DFT results

Within HSE06, α-ytterbium dihydride is found to have a calculated min. direct gap of 1.93 eV, a bandgap calculated with spin–orbit coupling (SOC) of 1.36 eV and a calculated Eg^dir (with SOC) of 1.41 eV.